First-principles data

compound; space group; functional; remark; mixing enthalpy with respect to Cm InGaAl2O6 and Cm InScAl2O6 [meV per atom]
triclinic Al4 Ga1 In2 O12 Sc1; #1; DFT (LDA); doubtful: it includes the strain energy of another functional's geometry; 5.504